DFT results

Task: estimate the r2SCAN+rVV10 result for the reaction [C2H3O2]* + HfCl4 → Cl* + [C2H3O2]HfCl3* at a full inhibitor layer of acetic acid (bound by AcOH → C2H3O2* + ½ H2; 7.4 per nm²), less one molecule per cell, on bare W(110) (1.48 nm² cell).
Answer: atoms-in-molecules (AIM) charge of the reacting W atom at the transition state 0.08 e, atoms-in-molecules (AIM) charge of the reacting O atom at the transition state -1.27 e, atoms-in-molecules (AIM) charge of the reacting Hf atom at the transition state 2.56 e and atoms-in-molecules (AIM) charge of the reacting Cl atom at the transition state -0.67 e

Task: estimate the r2SCAN meta-GGA result for chlorine trapped by the scandium vacancy in scandium trialuminide (Al3Sc) in Pm-3m (Cl at a site neighboring 12 Al).
Answer: energy quantum of the softest of the three localised chlorine vibrations with the host held fixed 18 meV, Cl vibrational energy ħω (middle of three modes, frozen host lattice) 18 meV and highest of the three localised-mode energies of chlorine (frozen host) 18 meV

Task: estimate the DFT (PBEsol) result for 3-atom Rh cluster on F-covered Si(100)-(2×1), each dimer atom bearing one F (lowest-energy configuration found, surface reaction allowed) (remark: the same calculation in r2SCAN+rVV10 missed its lab check; an atom lies within the surface; may include a change of the surface itself; it reacts with the surface, and a lower structure may well be missing).
Answer: cluster binding energy per atom vs. separated adatoms on the surface (positive = bound) 0.30 eV

Task: estimate the r2SCAN+rVV10 result for Mg-doped layered hexagonal ZnO (16.7% of cation sites, layers held flat) (in-plane lattice fixed to that of wurtzite (0001) at +1% biaxial strain, one Zn40Mg8O48 special quasirandom structure).
Answer: effective coordination number of Zn 3.4, mean bond distance of Zn to its bonded neighbours 1.905 Å, effective coordination number of Mg 4.1, mean bond distance of Mg to its bonded neighbours 1.941 Å, effective coordination number of O 3.5 and mean bond distance of O to its bonded neighbours 1.911 Å

Task: estimate the rev-vdW-DF2 result for the reaction 2 NiCp2(g) + 3/2 SiH3Cl(g) → Ni2Si(s) + 4 CpH(g) + 1/2 SiHCl3(g) (remark: this method missed its lab check, putting depositions too far uphill).
Answer: ΔEel for the reaction -3.73 eV, free energy of reaction, ΔGr, at 200 °C and a partial pressure of 1 bar for each gas -4.17 eV, free energy of reaction, ΔGr, at 300 °C and a partial pressure of 1 bar for each gas -4.31 eV and free energy of reaction, ΔGr, at 400 °C and a partial pressure of 1 bar for each gas -4.43 eV

Q: What does r2SCAN meta-GGA give for an O atom (bonded to 1 Ga and 2 Zn; 2.82 Å from the defect) at an O vacancy holding two H (charge 0; as two H on metals; the missing O was bonded to 1 Ga and 2 Zn; nearest metals Zn at 1.7 Å, Ga at 2.2 Å, Zn at 2.6 Å, Zn at 3.3 Å and Ga at 3.7 Å) in InGaZnO4 in a low-density amorphous state at 5.53 g/cm³ (remark: such values missed their lab check; a learned potential made the glass; includes a lasting rearrangement of the glass)?
A: The ¹⁷O NMR quadrupolar coupling parameter C_Q is 3.78 MHz and the quadrupolar asymmetry parameter ηQ is 0.29.

Q: What does HSE06 on r2SCAN geometries give for an In atom (bonded to 5 O; 3.88 Å from the defect) at interstitial H (charge -1; as H on metal; nearest metals In at 1.7 Å, In at 2.2 Å, Zn at 2.3 Å, Zn at 3.4 Å and In at 3.5 Å) in amorphous mixed oxide of indium, gallium and zinc in the atomic proportions 10:1:1 (remark: such values missed their lab check, which had only other elements; a learned potential made the glass; usually not the lowest form at this charge; includes a lasting rearrangement of the glass; the sign means little, as η is near 1)?
A: The ¹¹⁵In nuclear quadrupole coupling constant (C_Q) is -84 MHz.

Task: estimate the one-shot HSE06 on r2SCAN+rVV10 orbitals and geometries result for an unsupported 5-cation-layer (111) slab cleaved from ferroelectric o-ZrO2 (Pca21) (polarization along c, 2 OH⁻ adsorbed on the positive surface and 2 H⁺ on the negative surface per 46 Å² cell) (remark: not checked against measurements; sensitive to the arrangement of H; the k-mesh can miss a band edge).
Answer: EA (bulk band edge, positive polar face) 0.90 eV and bulk-referenced electron affinity (negative polarization face) 0.89 eV

Q: What does B2GP-PLYP-D3(BJ)//ωB97X-D3(BJ) give for the gas-phase ion-pair formation e⁻ + SnCl3(dmae) → SnCl2(dmae)⁺ + Cl⁻ + e⁻ (dmae: 2-dimethylaminoethoxo) (remark: not checked against measurements)?
A: The thermochemical threshold at 0 K is 6.50 eV.

Task: estimate the transition-state theory on rev-vdW-DF2//r2SCAN+rVV10 result for aniline adsorbed on amorphous SiO2 bearing 4.1 fluorine atoms per square nanometer (cell footprint 1.45 nm², gas pressure set to 10 Pa) (remark: not checked against measurements; one patch of a glass that a learned potential made; the slab has a lower form).
Answer: log10(θ) at adsorption-desorption equilibrium for the intact molecule, 250 °C, reactions ignored -8.0

Task: estimate the harmonic transition-state theory on RPBE//rev-vdW-DF2 result for the dissociation of adsorbed CH2CHCH2 into adsorbed CH2CCH2 and H on Mo(111).
Answer: log10 k_fwd (s⁻¹) at 200 °C 5.5, log10 k_fwd (s⁻¹) at 300 °C 6.7, log10 k_fwd (s⁻¹) at 400 °C 7.6 and log10 kb (s⁻¹ per site, unit coverages) at 300 °C 5.4

Q: What does ωB97X-D3(BJ) give for gaseous CdI2⁻ (doublet, anion of: cadmium diiodide)?
A: The harmonic vibrational frequency of mode 1 of 3 (ascending order) is 36 cm⁻¹, the harmonic vibrational frequency of mode 2 of 3 (ascending order) is 139 cm⁻¹ and the harmonic vibrational frequency of mode 3 of 3 (ascending order) is 166 cm⁻¹.

Q: What does scalar-relativistic CCSD(T) give for a neutral Ni atom interacting with a neutral Hf atom in vacuum (lowest-energy spin-unrestricted solution found) (remark: unlike r2SCAN's)?
A: The net number of unpaired spins at a separation of 1.6 Å is 0.00 and the net number of unpaired spins at a separation of 1.8 Å is 0.00.

Q: What does ωB97M-V/SMD//B3LYP-D4 give for the aqueous cleavage of the B-O bond of B(OH)F-OSi(OH)3 (a cluster model of borosilicate glass) by F⁻ (3 further explicit waters, etchant at 1 mol/L, associative path) (remark: this method missed its lab check)?
A: The electronic energy ΔE of the prereaction complex referenced to the free reactants is -71.7 kJ/mol, the electronic energy change from the separated reactants to the first transition state (forming the B-F bond) is -59.2 kJ/mol, the relative electronic energy of the adduct intermediate (separated reactants set to zero) is -114.7 kJ/mol and the electronic energy of the exit-channel complex relative to the separated-reactant asymptote is -107.0 kJ/mol.

Q: What does r2SCAN on r2SCAN+rVV10 geometries give for a free-standing (011) film of 8 cation layers cut from polar orthorhombic (Pca21) Hf0.5Zr0.5O2 (polar axis c, Hf and Zr in alternate planes, with 3 NH3 taken up on each face per 37 Å² cell) (remark: not checked against measurements)?
A: The ΔE_bulk of the parent phase relative to the m-phase (P21/c) is 54.6 meV per cation.

Task: estimate the ωB97M-V//ωB97X-D3(BJ) result for the gas-phase dissociative electron attachment e⁻ + IrMe → Ir⁻ + CH3 (remark: not checked against measurements).
Answer: thermochemical threshold at 0 K 1.45 eV

Task: estimate the optB88-vdW//rev-vdW-DF2 result for atomic oxygen adsorbed on iridium (211) with oxygen preadsorbed at 7.7 atoms/nm² (1.82 nm² surface supercell) (remark: the same calculation in rev-vdW-DF2 missed its lab check on clean surfaces).
Answer: formation energy w.r.t. H2O(g) + H2(g) 1.02 eV

Task: estimate the transition-state theory on ωB97M-V//r2SCAN+rVV10 result for the reaction Ru(tmm)(CO)3 → Ru(tmm)(CO)2* + CO (Ru(tmm)(CO)3 = tricarbonyl(trimethylenemethane)ruthenium) on amorphous Al2O3 with 7.2 OH/nm² (cell footprint 1.11 nm², gas pressure set to 10 Pa) (remark: r2SCAN+rVV10 missed its lab check on sticking probabilities; a lower path may exist; one patch of a glass that a learned potential made; the slab has a lower form).
Answer: base-10 logarithm of the per-site net rate in s⁻¹ at 150 °C, assuming no competing reactions -9.4, base-10 logarithm of the per-site net rate in s⁻¹ at 250 °C, assuming no competing reactions -7.7, base-10 logarithm of the per-site net rate in s⁻¹ at 350 °C, assuming no competing reactions -6.5 and base-10 logarithm of the per-site net rate in s⁻¹ at 450 °C, assuming no competing reactions -5.6

Q: What does optB88-vdW//rev-vdW-DF2 give for the SiCl3N(C(CH3)(NCH(CH3)2))(CH(CH3)2) surface species on (111)-oriented, Ni/Si-terminated NiSi (remark: the same calculation in rev-vdW-DF2 missed its lab check; a lower, chelated state may have been missed)?
A: The binding energy to the surface (negative if bound) is -1.22 eV and the formation energy w.r.t. CH4(g), NH3(g), SiH4(g), HCl(g) and H2(g) is 2.30 eV.

Q: What does r2SCAN+rVV10 give for isolated Ca atom on a suspended pristine 1T-PtSe2 monolayer (remark: not checked against measurements; may not be converged)?
A: The through-sheet diffusion barrier from where the atom lands is 2.49 eV.

Task: estimate the HSEsol result for a Cu atom occupying a Sn lattice site (Cu_Sn) in tetragonal rutile tin(IV) oxide (global-minimum configuration found for each charge state) (remark: the spin is unsure; the supercell may bias an open shell's anisotropy; not checked against measurements).
Answer: lowest eigenvalue of the elastic dipole tensor in charge state 0 (positive for lattice expansion) -9.7 eV, second-largest principal component of the elastic dipole tensor for charge state 0 (positive if the defect expands the lattice) -6.7 eV and largest eigenvalue of the defect force-dipole tensor at charge 0 (positive when the defect expands the lattice) -2.3 eV

Q: What does r2SCAN-D4//ωB97X-D3(BJ) give for the gas-phase dissociative electron attachment e⁻ + GeMe3(OMe) → GeMe2(OMe) + CH3⁻ (remark: not checked against measurements)?
A: The thermochemical threshold at 0 K is 3.25 eV.

Q: What does RPBE on r2SCAN+rVV10 geometries give for 1T-SnS2 monolayer, free-standing, with one top-side S point vacancy and one Ga atom (remark: not checked against measurements; from below, a trap on the path costs more to leave)?
A: The crossing barrier from the upper face to the lower face, with the landed adatom as initial state is 1.35 eV and the through-sheet diffusion barrier from below, starting at the landing site is 1.58 eV.

Q: What does r2SCAN meta-GGA give for a N antisite on the Al site (N_Al) in aluminium nitride (AlN) (global-minimum configuration found for each charge state) (remark: not checked against measurements)?
A: The (2+/+) charge transition level above the VBM is 0.59 eV, the dε(+2/+1)/dP, referenced to the VBM is 22 meV/GPa and the pressure coefficient of EC − ε(+2/+1) is 20 meV/GPa.